scheelite-type SmAsO4 | PBEsol+SOC | maximum local spin moment 4.920 Bohr magnetons | maximum absolute m_orb over all atomic sites 2.110 Bohr magnetons